1. polar orthorhombic (Pca21) Hf0.5Zr0.5O2 with Ba on 3.12% of the cation sites and compensating vacancies on 1.56% of the O sites, (001) film at -1% biaxial strain, one quasi-random Zr16Hf15BaO63 cell, single domain, axis 1 the long one and 3 along the polarization as counted from fluorite: GGA-PBEsol (remark: not checked against measurements) piezoelectric tensor component e33 -1.17 C/m2, piezoelectric tensor component e31 -1.11 C/m2, piezoelectric tensor component e32 -1.70 C/m2, piezoelectric tensor component e15 -0.14 C/m2, piezoelectric tensor component e24 0.71 C/m2
2. Hf,C-codoped wurtzite Al₀.₇₅Sc₀.₂₅N with 2.08% of the cation sites occupied by Hf and 2.08% of the anion sites by C, no applied stress, one SQS realization with cell contents Al₃₅Sc₁₂HfCN₄₇, uniformly poled (one domain): LDA (remark: not checked against measurements) piezoelectric tensor component e33 2.71 C/m2, piezoelectric tensor component e31 -0.81 C/m2, piezoelectric tensor component e15 -0.28 C/m2, effective piezoelectric stress coefficient e31,f of a clamped film -2.53 C/m2
3. polar orthorhombic (Pca21) Hf0.5Zr0.5O2 with In on 12.5% of the cation sites and Nb on 12.5% of the cation sites, stress-free, one quasi-random Hf12Zr12In4Nb4O64 cell, single domain, axis 1 the long one and 3 along the polarization as counted from fluorite: LDA (remark: not checked against measurements) piezoelectric tensor component e33 -1.78 C/m2, piezoelectric tensor component e31 -1.95 C/m2, piezoelectric tensor component e32 -1.64 C/m2, piezoelectric tensor component e15 -0.28 C/m2, piezoelectric tensor component e24 0.74 C/m2
4. wurtzite GaN with 25% Be and 25% Si on the cation sublattice, no applied stress, one SQS realization with cell contents Ga₂₄Be₁₂Si₁₂N₄₈, uniformly poled (one domain): r²SCAN (remark: not checked against measurements) piezoelectric tensor component e33 0.46 C/m2, piezoelectric tensor component e31 -0.18 C/m2, piezoelectric tensor component e15 -0.11 C/m2, effective piezoelectric stress coefficient e31,f of a clamped film -0.29 C/m2